We ran binary-encounter-Bethe (BEB) theory on Hartree-Fock orbitals with an ωB97M-V threshold on gaseous HfF2(NMe2)2 (name: bis(dimethylamido)difluorohafnium) (remark: not checked against measurements; Hartree-Fock's electronic state may differ from DFT's) and found that its ⟨σ_ion v⟩ for Maxwellian electrons at kT_e = 2 eV is 4.7e-16 m³/s, its ⟨σ_ion v⟩ for Maxwellian electrons at kT_e = 3 eV is 3.4e-15 m³/s, its ⟨σ_ion v⟩ for Maxwellian electrons at kT_e = 5 eV is 2.2e-14 m³/s and its ⟨σ_ion v⟩ for Maxwellian electrons at kT_e = 10 eV is 1.2e-13 m³/s.

We ran binary-encounter-Bethe (BEB) theory on Hartree-Fock orbitals with an ωB97M-V threshold on gaseous HfCp(OH)3 (name: (cyclopentadienyl)trihydroxohafnium) (remark: not checked against measurements; Hartree-Fock's electronic state may differ from DFT's) and found that its ⟨σ_ion v⟩ for Maxwellian electrons at kT_e = 2 eV is 5.3e-16 m³/s, its ⟨σ_ion v⟩ for Maxwellian electrons at kT_e = 3 eV is 3.9e-15 m³/s, its ⟨σ_ion v⟩ for Maxwellian electrons at kT_e = 5 eV is 2.4e-14 m³/s and its ⟨σ_ion v⟩ for Maxwellian electrons at kT_e = 10 eV is 1.3e-13 m³/s.

We ran binary-encounter-Bethe (BEB) theory on Hartree-Fock orbitals with an ωB97M-V threshold on gaseous W(CF3)Cl5 (name: pentachloro(trifluoromethyl)tungsten) (remark: not checked against measurements; Hartree-Fock's electronic state may differ from DFT's) and found that its ⟨σ_ion v⟩ for Maxwellian electrons at kT_e = 2 eV is 2.2e-16 m³/s, its ⟨σ_ion v⟩ for Maxwellian electrons at kT_e = 3 eV is 2.4e-15 m³/s, its ⟨σ_ion v⟩ for Maxwellian electrons at kT_e = 5 eV is 2e-14 m³/s and its ⟨σ_ion v⟩ for Maxwellian electrons at kT_e = 10 eV is 1.2e-13 m³/s.

We ran binary-encounter-Bethe (BEB) theory on Hartree-Fock orbitals with an ωB97M-V threshold on gaseous Nb(NEt2)3 (name: tris(diethylamido)niobium) (remark: not checked against measurements; Hartree-Fock's electronic state may differ from DFT's) and found that its ⟨σ_ion v⟩ for Maxwellian electrons at kT_e = 2 eV is 2.2e-15 m³/s, its ⟨σ_ion v⟩ for Maxwellian electrons at kT_e = 3 eV is 1.2e-14 m³/s, its ⟨σ_ion v⟩ for Maxwellian electrons at kT_e = 5 eV is 6.3e-14 m³/s and its ⟨σ_ion v⟩ for Maxwellian electrons at kT_e = 10 eV is 3.1e-13 m³/s.

We ran binary-encounter-Bethe (BEB) theory on Hartree-Fock orbitals with an ωB97M-V threshold on gaseous IrO2(OH) (name: hydroxodioxoiridium) (remark: not checked against measurements; its ionization threshold is unsure; Hartree-Fock's electronic state may differ from DFT's) and found that its ⟨σ_ion v⟩ for Maxwellian electrons at kT_e = 2 eV is 7.3e-17 m³/s, its ⟨σ_ion v⟩ for Maxwellian electrons at kT_e = 3 eV is 7.8e-16 m³/s, its ⟨σ_ion v⟩ for Maxwellian electrons at kT_e = 5 eV is 6.6e-15 m³/s and its ⟨σ_ion v⟩ for Maxwellian electrons at kT_e = 10 eV is 4.3e-14 m³/s.

When gaseous CuEt (name: ethylcopper) is calculated with binary-encounter-Bethe (BEB) theory on Hartree-Fock orbitals with an ωB97M-V threshold (remark: not checked against measurements; Hartree-Fock's electronic state may differ from DFT's), the ⟨σ_ion v⟩ for Maxwellian electrons at kT_e = 2 eV is 3.6e-16 m³/s, the ⟨σ_ion v⟩ for Maxwellian electrons at kT_e = 3 eV is 2.2e-15 m³/s, the ⟨σ_ion v⟩ for Maxwellian electrons at kT_e = 5 eV is 1.2e-14 m³/s and the ⟨σ_ion v⟩ for Maxwellian electrons at kT_e = 10 eV is 5.9e-14 m³/s.

We ran binary-encounter-Bethe (BEB) theory on Hartree-Fock orbitals with an ωB97M-V threshold on gaseous Si(O)Me (name: methyloxosilicon) (remark: not checked against measurements) and found that its ⟨σ_ion v⟩ for Maxwellian electrons at kT_e = 2 eV is 1.8e-16 m³/s, its ⟨σ_ion v⟩ for Maxwellian electrons at kT_e = 3 eV is 1.4e-15 m³/s, its ⟨σ_ion v⟩ for Maxwellian electrons at kT_e = 5 eV is 9.2e-15 m³/s and its ⟨σ_ion v⟩ for Maxwellian electrons at kT_e = 10 eV is 4.9e-14 m³/s.

When gaseous GaBr2 (name: gallium dibromide) is calculated with binary-encounter-Bethe (BEB) theory on Hartree-Fock orbitals with an ωB97M-V threshold (remark: not checked against measurements), the ⟨σ_ion v⟩ for Maxwellian electrons at kT_e = 2 eV is 3.7e-16 m³/s, the ⟨σ_ion v⟩ for Maxwellian electrons at kT_e = 3 eV is 3e-15 m³/s, the ⟨σ_ion v⟩ for Maxwellian electrons at kT_e = 5 eV is 1.8e-14 m³/s and the ⟨σ_ion v⟩ for Maxwellian electrons at kT_e = 10 eV is 8.7e-14 m³/s.

When gaseous BMe3(PH3) (name: trimethyl(phosphine)boron) is calculated with binary-encounter-Bethe (BEB) theory on Hartree-Fock orbitals with an ωB97M-V threshold (remark: not checked against measurements), the ⟨σ_ion v⟩ for Maxwellian electrons at kT_e = 2 eV is 3.3e-16 m³/s, the ⟨σ_ion v⟩ for Maxwellian electrons at kT_e = 3 eV is 2.9e-15 m³/s, the ⟨σ_ion v⟩ for Maxwellian electrons at kT_e = 5 eV is 2e-14 m³/s and the ⟨σ_ion v⟩ for Maxwellian electrons at kT_e = 10 eV is 1.1e-13 m³/s.

When gaseous SnH3(tBu) (name: (tert-butyl)trihydridotin) is calculated with binary-encounter-Bethe (BEB) theory on Hartree-Fock orbitals with an ωB97M-V threshold (remark: not checked against measurements), the ⟨σ_ion v⟩ for Maxwellian electrons at kT_e = 2 eV is 3.9e-16 m³/s, the ⟨σ_ion v⟩ for Maxwellian electrons at kT_e = 3 eV is 3.2e-15 m³/s, the ⟨σ_ion v⟩ for Maxwellian electrons at kT_e = 5 eV is 2.1e-14 m³/s and the ⟨σ_ion v⟩ for Maxwellian electrons at kT_e = 10 eV is 1.1e-13 m³/s.

We ran binary-encounter-Bethe (BEB) theory on Hartree-Fock orbitals with an ωB97M-V threshold on gaseous HfF4(NMe3) (name: tetrafluoro(trimethylamine)hafnium) (remark: not checked against measurements; Hartree-Fock's electronic state may differ from DFT's) and found that its ⟨σ_ion v⟩ for Maxwellian electrons at kT_e = 2 eV is 8.7e-17 m³/s, its ⟨σ_ion v⟩ for Maxwellian electrons at kT_e = 3 eV is 1.1e-15 m³/s, its ⟨σ_ion v⟩ for Maxwellian electrons at kT_e = 5 eV is 1e-14 m³/s and its ⟨σ_ion v⟩ for Maxwellian electrons at kT_e = 10 eV is 7.5e-14 m³/s.

We ran binary-encounter-Bethe (BEB) theory on Hartree-Fock orbitals with an ωB97M-V threshold on gaseous BCl(NMe2)2 (name: chlorobis(dimethylamino)borane) (remark: not checked against measurements) and found that its ⟨σ_ion v⟩ for Maxwellian electrons at kT_e = 2 eV is 5.1e-16 m³/s, its ⟨σ_ion v⟩ for Maxwellian electrons at kT_e = 3 eV is 3.8e-15 m³/s, its ⟨σ_ion v⟩ for Maxwellian electrons at kT_e = 5 eV is 2.4e-14 m³/s and its ⟨σ_ion v⟩ for Maxwellian electrons at kT_e = 10 eV is 1.3e-13 m³/s.

We ran binary-encounter-Bethe (BEB) theory on Hartree-Fock orbitals with an ωB97M-V threshold on gaseous Rh(acac) (name: (acetylacetonato)rhodium) (remark: not checked against measurements; Hartree-Fock's electronic state may differ from DFT's; a ground state's spin is unsure; spin-contaminated) and found that its ⟨σ_ion v⟩ for Maxwellian electrons at kT_e = 2 eV is 1e-15 m³/s, its ⟨σ_ion v⟩ for Maxwellian electrons at kT_e = 3 eV is 6e-15 m³/s, its ⟨σ_ion v⟩ for Maxwellian electrons at kT_e = 5 eV is 3.1e-14 m³/s and its ⟨σ_ion v⟩ for Maxwellian electrons at kT_e = 10 eV is 1.4e-13 m³/s.

When gaseous VO2(OH) (name: hydroxodioxovanadium) is calculated with binary-encounter-Bethe (BEB) theory on Hartree-Fock orbitals with an ωB97M-V threshold (remark: not checked against measurements; its ionization threshold is unsure; Hartree-Fock's electronic state may differ from DFT's), the ⟨σ_ion v⟩ for Maxwellian electrons at kT_e = 2 eV is 5.8e-17 m³/s, the ⟨σ_ion v⟩ for Maxwellian electrons at kT_e = 3 eV is 6.7e-16 m³/s, the ⟨σ_ion v⟩ for Maxwellian electrons at kT_e = 5 eV is 5.9e-15 m³/s and the ⟨σ_ion v⟩ for Maxwellian electrons at kT_e = 10 eV is 3.8e-14 m³/s.

We ran binary-encounter-Bethe (BEB) theory on Hartree-Fock orbitals with an ωB97M-V threshold on gaseous Sn(NH2) (name: amidotin) (remark: not checked against measurements) and found that its ⟨σ_ion v⟩ for Maxwellian electrons at kT_e = 2 eV is 1.3e-15 m³/s, its ⟨σ_ion v⟩ for Maxwellian electrons at kT_e = 3 eV is 5.8e-15 m³/s, its ⟨σ_ion v⟩ for Maxwellian electrons at kT_e = 5 eV is 2.3e-14 m³/s and its ⟨σ_ion v⟩ for Maxwellian electrons at kT_e = 10 eV is 7.8e-14 m³/s.

We ran binary-encounter-Bethe (BEB) theory on Hartree-Fock orbitals with an ωB97M-V threshold on gaseous BiS (name: bismuth monosulfide) (remark: not checked against measurements) and found that its ⟨σ_ion v⟩ for Maxwellian electrons at kT_e = 2 eV is 8.1e-16 m³/s, its ⟨σ_ion v⟩ for Maxwellian electrons at kT_e = 3 eV is 4.8e-15 m³/s, its ⟨σ_ion v⟩ for Maxwellian electrons at kT_e = 5 eV is 2.3e-14 m³/s and its ⟨σ_ion v⟩ for Maxwellian electrons at kT_e = 10 eV is 8.8e-14 m³/s.